{"formula": "W4Nb2TaMo", "sg": "#12", "xc": "r²SCAN", "ρ_calc [g cm⁻³]": 15.07, "mean nearest-neighbor separation [angstrom]": 2.763, "cell parameter a [angstrom]": 5.546, "unit cell dimension b [angstrom]": 9.107, "c-axis lattice parameter [angstrom]": 5.536, "interaxial angle β in the conventional cell [degrees]": 109.3}
{"formula": "TlRb2CsCl6", "sg": "#146", "xc": "HSE06", "theoretical Eg^dir [eV]": 4.037, "GH [GPa]": 4.67, "modulus of elasticity (Hill average) [GPa]": 12.56, "C11 [GPa]": 22.51, "C12 [GPa]": 13.46, "C13 [GPa]": 10.36}
{"formula": "Cd3BaO4", "sg": "#65", "xc": "HSE06", "theoretical Eg [eV]": 0.91}
{"formula": "SrLa3Zn2", "sg": "P4/mmm", "xc": "r²SCAN", "theoretical Eg [eV]": 0.00}
{"formula": "CdSiSb2", "sg": "#122", "xc": "PET-OMat-S (machine-learned potential)", "formation energy [eV atom⁻¹]": 0.08}
{"formula": "ordered LiGaSe0.5Te1.5", "sg": "#5", "xc": "LDA", "remark": "doubtful", "electron band mass [m_0]": 0.45}
{"formula": "ordered TiPtS1.5Se2.5", "sg": "#6", "case": "+1.5% uniaxial strain along [001]", "xc": "optB88-vdW", "cell volume per atom [Å^3/atom]": 21.8}
{"formula": "GaYF6", "sg": "#225", "xc": "LDA", "formation energy [eV atom⁻¹]": -3.56}